Crystal  Symmetry  Method  Energy of mixing from HfGeO4 and ZrGeO4 in the I41/a structure [meV/atom]
HfZrGe2O8  I-4  DFT-PBEsol  0.109